First-principles data

When Ag2Au3Cu12Zn10 in C2/m (near pair) is calculated with HISS (remark: doubtful: it includes the strain energy of another functional's geometry), the pair interaction energy (negative = attractive) is 0.060 eV. When FeRu8Sc6Sn3 in P-31m (well-separated dopants) is calculated with PET-OMat-S (machine-learned potential), the pair interaction energy (negative = attractive) is 0.006 eV. When Au11CuSi2 in Cm (well-separated dopants) is calculated with MACE-MPA-0 (machine-learned potential), the pair interaction energy (negative = attractive) is -0.034 eV. When AsPb6Se2Sn2Te5 in Cm (near pair) is calculated with TM (remark: doubtful: it includes the strain energy of another functional's geometry), the pair interaction energy (negative = attractive) is -0.155 eV. When CrIn7Ni8 in Cmmm (intermediate pair) is calculated with PBEsol (remark: doubtful), the pair interaction energy (negative = attractive) is 0.042 eV. When Au5PtZn2 in Pm (near pair) is calculated with HSE06 (remark: doubtful: it includes the strain energy of another functional's geometry), the pair interaction energy (negative = attractive) is -0.163 eV. We ran PET-OMat-S (machine-learned potential) on BrNb2Pt2S7 in Cm (well-separated dopants) (remark: doubtful: it includes the strain energy of another functional's geometry) and found that its pair interaction energy (negative = attractive) is 1.211 eV. We ran mBEEF on Hf4W2Al5Sn in C2 (middle pair) (remark: doubtful: it includes the strain energy of another functional's geometry) and found that its pair interaction energy (negative = attractive) is -0.064 eV. We ran r²SCAN+SOC on C9Nb16Y2 in C2/m (intermediate pair) (remark: doubtful: it includes the strain energy of another functional's geometry) and found that its pair interaction energy (negative = attractive) is -0.177 eV. When Ga12Al6O2N13As3 in P31m (middle pair) is calculated with HSE06 (remark: doubtful: it includes the strain energy of another functional's geometry), the pair interaction energy (negative = attractive) is -2.356 eV. When Cu4Mg2S2SbSi2Te5 in P1 (well-separated dopants) is calculated with MS-B86bl (remark: doubtful: it includes the strain energy of another functional's geometry), the pair interaction energy (negative = attractive) is -0.029 eV. We ran r²SCAN+D4 on Ba4Mg2AsO5 in C2 (close pair) (remark: doubtful: it includes the strain energy of another functional's geometry) and found that its pair interaction energy (negative = attractive) is -3.624 eV. When B6Nb7S in P-1 (near pair) is calculated with r2SCAN (remark: doubtful), the pair interaction energy (negative = attractive) is 0.048 eV. When As3Cd6P9Si5Sn in P1 (well-separated dopants) is calculated with SevenNet-0 (machine-learned potential), the pair interaction energy (negative = attractive) is -0.001 eV. When Na7PbLi8S8 in Cm (far pair) is calculated with PBEsol0 (remark: doubtful: it includes the strain energy of another functional's geometry), the pair interaction energy (negative = attractive) is -0.181 eV. We ran PBEsol on Li2H2Zn2C2SeO7 in Pm (intermediate pair) and found that its pair interaction energy (negative = attractive) is 0.121 eV. When As6Ga5GeIn2P2 in P1 (near pair) is calculated with SOGGA11 (remark: doubtful: it includes the strain energy of another functional's geometry), the pair interaction energy (negative = attractive) is -0.114 eV. We ran r²SCAN+D3(BJ)-ATM on B2C13Mo10Zr10 in P1 (well-separated dopants) (remark: doubtful: the cells may differ in a second way, such as a distortion that only some of them made, so their differences needn't come from the stated change) and found that its pair interaction energy (negative = attractive) is 0.313 eV. When Pt8GaCu7 in C2/m (close pair) is calculated with PET-OMAD-S (machine-learned potential), the pair interaction energy (negative = attractive) is 0.066 eV. When Pd2Au16In9 in Cm (far pair) is calculated with HSE06 (remark: doubtful: it includes the strain energy of another functional's geometry), the pair interaction energy (negative = attractive) is -0.069 eV. When In4O9PZn4 in Cm (well-separated dopants) is calculated with mBEEF (remark: doubtful: it includes the strain energy of another functional's geometry), the pair interaction energy (negative = attractive) is -0.767 eV. We ran PBEsol on AuIn4Pd7 in Cm (intermediate pair) (remark: doubtful: the reference from which the result counts may be unsound) and found that its pair interaction energy (negative = attractive) is 0.063 eV. When Ca3ClN7Ta3W in Cm (near pair) is calculated with PET-OMat-S (machine-learned potential) (remark: doubtful: the cells may differ in a second way, such as a distortion that only some of them made, so their differences needn't come from the stated change), the pair interaction energy (negative = attractive) is -2.748 eV. When MgO7SSn2Zn3 in Cm (near pair) is calculated with PET-MAD-S 1.6 (machine-learned potential) (remark: doubtful: the cells may differ in a second way, such as a distortion that only some of them made, so their differences needn't come from the stated change), the pair interaction energy (negative = attractive) is -0.168 eV. We ran HSE06 on AlS9Ti8 in R3m (near pair) (remark: doubtful: it includes the strain energy of another functional's geometry) and found that its pair interaction energy (negative = attractive) is 0.039 eV. When Gd2Nb2O7P in P1 (well-separated dopants) is calculated with r2SCAN (remark: doubtful: it includes the strain energy of another functional's geometry), the pair interaction energy (negative = attractive) is -1.803 eV. We ran r2SCAN on AuSi7C8 in P1 (middle pair) and found that its pair interaction energy (negative = attractive) is 0.017 eV. When CdIn7P4As3Sb in P1 (far pair) is calculated with r2SCAN (remark: doubtful: the cells may differ in a second way, such as a distortion that only some of them made, so their differences needn't come from the stated change), the pair interaction energy (negative = attractive) is 0.349 eV. When Zr2ZnPd8Ag in Cm (close pair) is calculated with MACE-MPA-0 (machine-learned potential) (remark: doubtful: the result may have an error that comes from the set-up or the analysis), the pair interaction energy (negative = attractive) is -0.393 eV. We ran HSE06 on AuB24Si7 in Cm (near pair) (remark: doubtful: it includes the strain energy of another functional's geometry) and found that its pair interaction energy (negative = attractive) is -0.231 eV. We ran SevenNet-l3i5 (machine-learned potential) on AsGa7InP7 in Pm (well-separated dopants) (remark: doubtful: the cells may differ in a second way, such as a distortion that only some of them made, so their differences needn't come from the stated change) and found that its pair interaction energy (negative = attractive) is 0.038 eV. When Ta9Pd25Si2 in C2 (far pair) is calculated with MS-B86bl (remark: doubtful: it includes the strain energy of another functional's geometry), the pair interaction energy (negative = attractive) is 0.893 eV.